Calculated properties

With RPBE, we obtain for γ′-AlCu3 (with the a axis shorter than b) (remark: not checked against measurements) a ρ₀λ product along a (constant mean free path approximation) of 7.09 ×10⁻¹⁶ Ω m², a ρ₀λ product along b (constant mean free path approximation) of 8.38 ×10⁻¹⁶ Ω m², a ρλ along the c axis at constant λ of 7.92 ×10⁻¹⁶ Ω m² and a direction-averaged ρ₀λ product (constant mean free path approximation) of 7.76 ×10⁻¹⁶ Ω m². With optB88-vdW//rev-vdW-DF2, we obtain for the dissociation of adsorbed SiBr3N(CH3)2 into adsorbed N(CH3)2 and SiBr3 on Si-terminated C49 TiSi2(021) (lattice parameters a < c < b) (remark: not checked against measurements) a ΔrE for separately adsorbed species of -0.80 eV. With HSE06-D3(BJ)//r²SCAN+rVV10, we obtain for the reaction O-H* + Ru(PhEt)(Et-chd) → O-Ru(PhEt)(Et-chd·H)* (Ru(PhEt)(Et-chd) = (1-ethyl-1,4-cyclohexadiene)(ethylbenzene)ruthenium) on a-TiO2 slab with 4.1 surface OH per nm² (1.46 nm² cell) (remark: not checked against measurements; one patch of a glass that a learned potential made) an energy of the adsorbed products relative to the separated reactants, with surface annealing of -1.62 eV. With DFT-PBEsol, we obtain for anatase-type TiO2 doped with 2 Ti-site Ta and 2 O-site N per 8 formula units (lowest arrangement found, stress-free, space group P2221, the ideal anatase cell's axes a ≤ b) (remark: the same calculation in PBEsol on the r2SCAN+rVV10 structure missed its lab check) an optical dielectric constant along the a axis of 7.13, an electronic dielectric constant ε∞ along b of 7.13 and an ε^∞_cc of 6.66.